Simulation summary

Calculations on a Zr atom (bonded to 1 H at 2.05 Å and 6 O at 2.13 to 2.40 Å; bonded to the added H; 2.5 Å into the orthorhombic Hf0.5Zr0.5O2 from the electrode's outer plane that the polarization points towards) at interstitial H (1.8 Å into the orthorhombic Hf0.5Zr0.5O2 from the electrode's outer plane that the polarization points towards) in a stack of orthorhombic Hf0.5Zr0.5O2 between TiN(111) electrodes with LAK ΔSCF on r²SCAN geometries (remark: atoms' shifts narrowly missed their lab check; one small model of the interface; the stack's own moments are left out; a final state screened by an electron from the metal, up to 1 eV under the poorly screened one; the oxide's binding energies are probably too high) yield a difference of the Zr 3d binding energy from that of gaseous ZrF4 (the solid's counted from the Fermi level, and the gas's from the vacuum level) of -10.04 eV.